An O atom (bonded to 3 Ru of the surface; one of 2 alike) of reacted O2 (split into 2 × O (on Ru)) on Ru(0001) with a quarter monolayer of atomic oxygen adsorbed at hcp hollows in a (2×2) arrangement (coverage 0.99 per nm²) was studied in r²SCAN ΔSCF on r²SCAN+rVV10 geometries (remark: not checked against measurements; other products may be lower), where its shift in O 1s core ionisation energy (binding energy plus adsorbate-free surface work function) relative to oxygen attached to 2 H in H2O gas equals -4.83 eV, its initial-state contribution to ΔCEBE(O 1s) w.r.t. O bonded to 2 H in an isolated H2O molecule, with the work function φ of the adsorbate-free slab added equals 1.74 eV and its core-hole relaxation component of the oxygen 1s binding energy shift relative to O bonded to 2 H in an isolated H2O molecule, vacuum-aligned by adding the work function of the adsorbate-free slab equals -6.57 eV.

An O atom (of a hydroxyl; neighbours Ga at 1.87 Å (which has 4 O), In at 2.19 Å (6 O), In at 2.60 Å (5 O); H at 0.993 Å; 0.99 Å from the defect) at interstitial H (charge +1; as a hydroxyl; nearest metals Ga at 2.3 Å, Ga at 2.6 Å, In at 2.7 Å, Ga at 2.9 Å and Ga at 3.1 Å) in underdense amorphous InGaZnO4 of density 4.75 g/cm³ was studied in HSE06 ΔSCF on r²SCAN geometries (remark: a learned potential made the glass; includes a lasting rearrangement of the glass; without the cell's charged background, about 0.2 eV higher per unit of positive charge), where its ΔBE(O 1s) relative to the O mean in the defect-free film equals 1.81 eV.

Within HSE06 ΔSCF on r²SCAN geometries, an O atom (of a hydroxyl; neighbours Ga at 1.92 Å (which has 5 O), In at 2.21 Å (4 O), In at 2.65 Å (7 O); H at 1.013 Å; 1.01 Å from the defect) at interstitial H (charge -1; as a hydroxyl; nearest metals Ga at 2.3 Å, In at 2.5 Å, In at 2.7 Å, In at 2.7 Å and In at 2.9 Å) in amorphous In-Ga oxide (In:Ga = 1:1) (remark: a learned potential made the glass; metals trap two of the electrons, and in HSE06 such forms are almost never as stable as charge +1; without the cell's charged background, about 0.2 eV higher per unit of positive charge) is found to have a ΔBE(O 1s) relative to the O mean in the defect-free film of 0.26 eV.

An O atom (of a hydroxyl; neighbours Zn at 2.02 Å (which has 4 O), In at 2.25 Å (5 O), In at 2.40 Å (5 O); H at 0.992 Å; 0.99 Å from the defect) at interstitial H (charge +1; as a hydroxyl; nearest metals Zn at 2.5 Å, In at 2.6 Å, Ga at 2.6 Å, In at 2.7 Å and In at 3.0 Å) in In-Ga-Zn oxide (amorphous, 4:1:1 metal atomic ratio) was studied in LAK ΔSCF on r²SCAN geometries (remark: a learned potential made the glass; without the cell's charged background, about 0.2 eV higher per unit of positive charge), where its ΔBE(O 1s) relative to the O mean in the defect-free film equals 1.60 eV.

Within HSE06 ΔSCF on r²SCAN geometries, an O atom (neighbours Ga at 1.92 Å (which has 4 O), Ga at 1.94 Å (4 O), Zn at 2.00 Å (4 O), In at 2.27 Å (5 O); 2.62 Å from the defect) at an O vacancy holding one H (charge +1; as H on metal; the missing O was bonded to 2 In, 1 Ga and 1 Zn; nearest metals Ga at 1.7 Å, In at 2.1 Å, In at 2.6 Å, Zn at 2.6 Å and Ga at 3.7 Å) in In-Ga-Zn oxide (amorphous, 1:3:2 metal atomic ratio) (remark: not checked against measurements; a learned potential made the glass; without the cell's charged background, about 0.2 eV higher per unit of positive charge) is found to have a ΔBE(O 1s) relative to the O mean in the defect-free film of 1.04 eV.

B on Mg's site in MgO (Fm-3m) (charge +1, atom: O with 1 B at 1.41 Å and 4 Mg at 2.17 to 2.25 Å, 1.4 Å from the defect) was studied in r²SCAN ΔSCF (remark: such values missed their lab check), where its O 1s core-level binding energy shift from the defect-free crystal equals 2.36 eV, its O 1s BE shift due to initial-state effects, relative to the perfect lattice equals 2.20 eV and its final-state contribution to the O 1s core-level shift relative to the perfect crystal equals 0.16 eV.

Ge on Ga's site next to interstitial O in β-Ga2O3 (C2/m) (charge -1, on the Ga site with 4 O at 1.84 to 1.87 Å, atom: O with 1 Ge at 1.81 Å, 2 Ga at 1.92 to 2.04 Å and 2 O at 2.30 to 2.33 Å, part of the defect) was studied in r²SCAN ΔSCF (remark: such values missed their lab check), where its O 1s core-level binding energy shift relative to the average over O sites in the perfect crystal equals -1.92 eV, its initial-state component of the O 1s XPS chemical shift, referenced to the mean of all oxygen sites in the defect-free crystal equals -1.92 eV and its final-state term of the O 1s CLS (referenced to the mean of all O sites in the defect-free bulk) equals 0.00 eV.

Within PBEsol ΔSCF on r²SCAN+rVV10 geometries, an O atom (bonded to C, and to 2 Mo of the surface) of intact adsorbed benzaldehyde on Mo(110) surface with a 1/2 ML (2×1) oxygen overlayer in threefold sites (coverage 0.89 per nm²) (remark: not checked against measurements) is found to have a core-level O 1s binding-energy shift (relative to O bonded to C in gaseous benzaldehyde, after adding the adsorbate-free surface's work function) of -1.23 eV.